Computed values

Q: What does RPBE on r²SCAN geometries give for interstitial Na in TiN (No. 225) (remark: not checked against measurements)?
A: The impurity formation energy of Na with μ_Na = E_bulk(Na) is 9.76 eV.

Q: What does RPBE on rescaled r²SCAN geometries give for O bound to the Si vacancy in IrSi (No. 62) (relative to the vacancy-free host, O adjacent to 2 Si and 1 Ir, H2O as O source and H2 as by-product, pure Si as reservoir for the removed Si) (remark: not checked against measurements)?
A: The dissolution energy neglecting zero-point vibrations is 4.90 eV and the zero-point-corrected dissolution energy (zero-point term from r²SCAN) is 4.68 eV.

Q: What does PBEsol on r²SCAN geometries give for substitutional Co on the P site in MoP (No. 187) (chemical potentials bounded by the elemental phases or spontaneous vacancy formation, competing compounds not considered) (remark: not checked against measurements)?
A: The Co impurity formation energy in the Mo-rich limit, referenced to bulk Co is 1.70 eV and the Co impurity formation energy in the P-rich limit, referenced to bulk Co is 3.23 eV.

Q: What does RPBE on r²SCAN geometries give for W on Al's site in TiAl3 (I4/mmm) (the lowest of the inequivalent sites) (remark: not checked against measurements)?
A: The E_sol(W), μ_W = E_bulk(W), μ_Al = E_bulk(Al) is 1.22 eV.

Task: estimate the optB86b-vdW on r²SCAN geometries result for Li on Si's site in Ti5Si3 (P63/mcm) (remark: not checked against measurements).
Answer: E_sol(Li), μ_Li = E_bulk(Li), μ_Si = E_bulk(Si) 3.50 eV

Task: estimate the PBE0-D3(BJ) on r²SCAN+rVV10 geometries result for one Cl2 molecule in densified non-crystalline SiO2 (guest in the most stable position of one cell, its centre 2.18 Å from the nearest atom of the empty glass, nearest guest–host pair Cl–O at 2.44 Å) (remark: not checked against measurements; the glass is a bond-switching model; for the intact gas, which may also react with the glass).
Answer: incorporation energy E_inc (free-gas reference, negative means bound) 0.97 eV

Task: estimate the HSE06 on r²SCAN geometries result for an Ru atom inserted into amorphous GeSe2 (charge state q = 0, lowest-energy site per supercell, averaged over supercells) (remark: not checked against measurements; a learned potential made the glass; the guest binds to a flaw of the glass in some cells).
Answer: solution energy relative to an isolated Ru atom -6.00 eV

Task: estimate the PBE0-D3(BJ) on r²SCAN+rVV10 geometries result for one NH3 molecule in hydrogenated amorphous silicon, with 10% H (modelled as H12Si108) (at one cell's lowest site, centred 2.37 Å from the nearest atom of the undisturbed glass, closest contact N to Si 2.13 Å) (remark: not checked against measurements; a learned potential made the glass).
Answer: incorporation energy E_inc (free-gas reference, negative means bound) -0.25 eV

Q: What does r²SCAN give for one hydrogen atom captured by a single vacancy in W (No. 229) (H coordinated by 5 W, vacancy formation energy included, H referenced to gas-phase H2) (remark: not checked against measurements)?
A: The dissolution energy neglecting zero-point vibrations is 3.22 eV.

Q: What does PBEsol on rescaled r²SCAN geometries give for H bound to the O vacancy in RuO2 (No. 136) (H adjacent to 3 Ru and 1 O, including the cost of creating the O vacancy, relative to gas-phase H2 and pure oxygen) (remark: not checked against measurements; run without spin, though r2SCAN would give the crystal moments)?
A: The dissolution energy neglecting zero-point vibrations is 2.52 eV and the zero-point-corrected dissolution energy (zero-point term from r²SCAN) is 2.57 eV.

Task: estimate the RPBE on r²SCAN geometries result for Ga on Si's site in NiSi (Pnma) (rich limits set by the pure elements or spontaneous vacancies, ignoring other compounds) (remark: not checked against measurements).
Answer: Ga impurity formation energy in the Ni-rich limit, referenced to bulk Ga -0.74 eV and Ga impurity formation energy in the Si-rich limit, referenced to bulk Ga 0.18 eV

Q: What does r²SCAN give for Ag on Ni's site in NiAl (Pm-3m) (rich limits set by the pure elements or spontaneous vacancies, ignoring other compounds) (remark: not checked against measurements)?
A: The Ag impurity formation energy in the Ni-rich limit, referenced to bulk Ag is 1.83 eV and the Ag impurity formation energy in the Al-rich limit, referenced to bulk Ag is 0.78 eV.